First-principles data

Mo(N(CH3)2)4 adsorbed on Si-terminated tetragonal MoSi2(112) precovered with 6.1 Cl per nm², A = 1.65 nm² by rev-vdW-DF2 (remark: this method missed its lab check on clean surfaces; the surface itself rearranges; includes a transfer of charge that depends on the cell, and is probably overstated; an adsorbed state may be short-lived; the search may have missed a lower arrangement of the layer; may include a further rebuilding of the surface; the clean surface was searched harder than the layer; it binds differently on the clean surface) → change in adsorption energy relative to the clean surface (positive = weaker binding) 1.31 eV
CH$_3$ adsorbed on Ru(0001) precovered with 1.9 chd per nm², 1.59 nm² cell, chd: 1,3-cyclohexadiene by rev-vdW-DF2 (remark: this method missed its lab check on clean surfaces; the clean surface's cell may differ in width) → change in adsorption energy relative to the clean surface (positive = weaker binding) 0.19 eV
HI* on Rh(111) at an EtCp precoverage of 1.9 nm⁻², A = 1.57 nm² by rev-vdW-DF2 (remark: this method missed its lab check on clean surfaces; an adsorbed state may be short-lived; the clean surface was searched harder than the layer; the clean surface's cell may differ in width) → change in adsorption energy relative to the clean surface (positive = weaker binding) 0.21 eV
Ru(EtCp)2 adsorbed on Al-terminated RuAl(100) precovered with 22.3 Ru per nm², A = 1.61 nm² by r²SCAN+rVV10//rev-vdW-DF2 (remark: the same calculation in rev-vdW-DF2 missed its lab check on clean surfaces; may include the slab's own magnetism; an adsorbate's ring lies on the surface, and has nearly left its metal; it may split as it lands; the search may have missed a lower arrangement of the layer; it binds differently on the clean surface) → change in adsorption energy relative to the clean surface (positive = weaker binding) -4.50 eV
HCOO adsorbed on Ir(211) precovered with 1.6 (EtCp) per nm², 1.82 nm² cell by RPBE//rev-vdW-DF2 (remark: the same calculation in rev-vdW-DF2 missed its lab check on clean surfaces; the clean surface's cell may differ in width) → change in adsorption energy relative to the clean surface (positive = weaker binding) 0.10 eV
Co(CO)$_4$ on Si-terminated CoSi$_2$(111) with 8.1 Cl atoms per nm² preadsorbed, A = 1.12 nm² by rev-vdW-DF2 (remark: this method missed its lab check on clean surfaces; the surface itself rearranges; it binds differently on the clean surface) → change in adsorption energy relative to the clean surface (positive = weaker binding) 1.55 eV
atomic H adsorbed on Al/Ni-terminated NiAl(110) precovered with 3.0 Me-amd per nm², 1.64 nm² cell, Me-amd: N,N'-dimethylacetamidinate by r²SCAN+rVV10//rev-vdW-DF2 (remark: the same calculation in rev-vdW-DF2 missed its lab check on clean surfaces; the clean surface's cell may differ in width) → change in adsorption energy relative to the clean surface (positive = weaker binding) -0.14 eV
Si$_2$Cl$_6$(ads) on (Co,Si)-terminated CoSi(100) with CH$_2$CHCH$_2$(ads) already present at 2.6 nm⁻², A = 1.17 nm² by optB88-vdW//rev-vdW-DF2 (remark: the same calculation in rev-vdW-DF2 missed its lab check on clean surfaces; it may split as it lands; an adsorbed state may be short-lived) → change in adsorption energy relative to the clean surface (positive = weaker binding) 0.15 eV